Simulation summary

ZnEt2 adsorbed on Si0.5Ge0.5(100)-(2×1), with one H on each dimer atom (non-dissociative adsorption, θ = 0.82 nm⁻²) was studied in r²SCAN+rVV10 (remark: one random arrangement of the alloy; at best metastable, as a reacted form is lower in r2SCAN+rVV10), where its smallest interatomic distance between non-bonded adsorbate Zn and surface H atoms equals 2.40 angstrom.
Within r²SCAN+rVV10, ZnEt2 adsorbed on TiN(111), with a full layer of NH in the places of the next N (non-dissociative adsorption, θ = 0.68 nm⁻²) (remark: an idealized termination) is found to have a smallest interatomic distance between non-bonded adsorbate Zn and surface H atoms of 2.67 angstrom.